Calculated properties

compound  symmetry  theory  result
Cu2 Se2 Sr1  Pnma  r2SCAN  electron density of states mass 0.19 m_e; effective density of conduction states at 300 K 2.1e+18 per cm³; distance to the next conduction band 0.58 eV; hole mass 0.66 m_e; hole density of states mass 1.1 m_e; effective density of valence states at 300 K 2.8e+19 per cm³
Br1 Cl3 Mg1 Tl2  Immm  r2SCAN+rVV10  electron density of states mass 1.7 m_e; effective density of conduction states at 300 K 5.4e+19 per cm³; distance to the next conduction band 0.68 eV; hole mass 0.71 m_e; hole density of states mass 0.90 m_e; effective density of valence states at 300 K 2.1e+19 per cm³
Ge1 Pt1 S1  P2₁3  r2SCAN  electron density of states mass 5.7 m_e; effective density of conduction states at 300 K 3.4e+20 per cm³; distance to the next conduction band 0.00 eV; hole mass 0.37 m_e; hole density of states mass 2.1 m_e; effective density of valence states at 300 K 7.5e+19 per cm³
C₂₆H₃₈N₆S₂  P1̄  r2SCAN+rVV10  electron density of states mass 4.5 m_e; effective density of conduction states at 300 K 2.4e+20 per cm³; distance to the next conduction band 0.08 eV; hole density of states mass 17 m_e; effective density of valence states at 300 K 1.8e+21 per cm³; distance to the next valence band 0.07 eV
Br6 Fe2 H1  P1̄  r2SCAN+U+rVV10  electron density of states mass 15 m_e; effective density of conduction states at 300 K 1.4e+21 per cm³; distance to the next conduction band of its spin 0.00 eV; hole mass 44 m_e; hole density of states mass 10 m_e; effective density of valence states at 300 K 8.1e+20 per cm³
Br4 I2 Rb2 U1  C2/m  r2SCAN+U  electron density of states mass 3.7 m_e; effective density of conduction states at 300 K 1.8e+20 per cm³; distance to the next conduction band of its spin 0.05 eV; distance to the conduction bottom of the other spin 1.06 eV; hole mass 7.1 m_e; hole density of states mass 5.6 m_e
Li2CuH3  C2/c  r2SCAN  electron density of states mass 0.46 m_e; effective density of conduction states at 300 K 7.9e+18 per cm³; distance to the next conduction band 0.80 eV; hole mass 0.68 m_e; hole density of states mass 1.2 m_e; effective density of valence states at 300 K 3.2e+19 per cm³
scheelite-type RbTcO4  I41/a  r2SCAN  electron density of states mass 3.3 m_e; effective density of conduction states at 300 K 1.5e+20 per cm³; distance to the next conduction band 0.03 eV; hole mass 10 m_e; hole density of states mass 20 m_e; effective density of valence states at 300 K 2.3e+21 per cm³
Ba1 Sr2 Te3  P3̄m1  r2SCAN+rVV10  electron density of states mass 0.94 m_e; effective density of conduction states at 300 K 2.3e+19 per cm³; distance to the next conduction band 1.35 eV; hole mass 0.67 m_e; hole density of states mass 1.0 m_e; effective density of valence states at 300 K 2.5e+19 per cm³
Cl2 H1 Lu1  P6₃/mmc  r2SCAN+rVV10  electron density of states mass 1.8 m_e; effective density of conduction states at 300 K 5.9e+19 per cm³; distance to the next conduction band 0.00 eV; hole mass 1.3 m_e; hole density of states mass 1.4 m_e; effective density of valence states at 300 K 4.2e+19 per cm³
Cs1 Mo2 O8 Pm1  P3̄m1  r2SCAN  electron density of states mass 2.5 m_e; effective density of conduction states at 300 K 9.9e+19 per cm³; distance to the next conduction band 0.00 eV; hole mass 5.2 m_e; hole density of states mass 12 m_e; effective density of valence states at 300 K 1.1e+21 per cm³
Ba1 Ca1 Sb2 Zn1  Cmc2₁  r2SCAN+rVV10  electron density of states mass 0.40 m_e; effective density of conduction states at 300 K 6.3e+18 per cm³; distance to the next conduction band 1.26 eV; hole mass 0.37 m_e; hole density of states mass 0.68 m_e; effective density of valence states at 300 K 1.4e+19 per cm³